DFT results

compound  symmetry  theory  computed minimum direct band gap [eV]
CuAg₄Cl₅  No. 160  HSE06 hybrid DFT  2.055